Calculated properties

amorphous SiBCN with 8 at.% H (Si28B24N54C8H10 model), reaction B-C + HF → B-F + H-C of one molecule with one B-C bond, for a single B–C bond of 1.61 Å chosen as representative, the attacked B having 2 N and 1 C nearest neighbours and the leaving C having 1 B and 3 Si, at 102°, 110° and 132° to the bond / r²SCAN+rVV10 (remark: not checked against measurements; the glass is a bond-switching model; this glass's gap and easiest reactions may be those of defects) / relative energy ΔE of the reactant complex (free gas + empty glass = 0): -0.73 eV
amorphous ZrSiO4, reaction Si-O + H2O → Si-OH + H-O of one molecule with one Si-O bond, at one 1.67 Å bond picked for a low transition state, with the attacked Si bonded to 4 O, and the leaving O to 1 Si and 2 Zr at angles of 98° and 105° to the bond / rev-vdW-DF2 on r²SCAN+rVV10 geometries (remark: not checked against measurements; a learned potential made the glass; other bonds change too; the search is unsure in glasses with a metal) / relative energy ΔE of the reactant complex (free gas + empty glass = 0): -0.72 eV
non-crystalline Al2SiO5, reaction Al-O + HF → Al-F + H-O of one molecule with one Al-O bond, at one representative 1.8 Å Al–O bond, attacked Al coordinated by 4 O, leaving O by 1 Si and 2 Al at 92° and 138° to that bond / r²SCAN+rVV10 (remark: not checked against measurements; a learned potential made the glass; other bonds change too; the search is unsure in glasses with a metal) / relative energy ΔE of the reactant complex (free gas + empty glass = 0): 0.62 eV
amorphous SiOCN with 11 at.% H (Si40O40N18C10H14 model), reaction Si-C + HF → Si-F + H-C of one molecule with one Si-C bond, at one 1.98 Å bond picked for a low transition state, with the attacked Si bonded to 2 O, 1 N and 1 C, and the leaving C to 2 H and 2 Si at angles of 97°, 109° and 140° to the bond / r²SCAN+rVV10 (remark: not checked against measurements; the glass is a bond-switching model) / relative energy ΔE of the reactant complex (free gas + empty glass = 0): -0.61 eV